First-principles data

At the PET-MAD-S 1.6 (machine-learned potential) level, Pb2SnS2Te (No. 156) (remark: without LO-TO splitting) shows a highest zone-center phonon frequency of 217 cm⁻¹. At the EAM (force field) level, PtCoCu2Al6 (No. 156) (remark: without LO-TO splitting) shows a highest zone-center phonon frequency of 327 cm⁻¹. According to GGA-PBEsol, NaZr2Cl6 (No. 162) (remark: without LO-TO splitting) has a highest zone-center phonon frequency of 321 cm⁻¹. According to PET-OMAD-S (machine-learned potential), Cu3Bi (No. 139) (remark: without LO-TO splitting) has a highest zone-center phonon frequency of 159 cm⁻¹.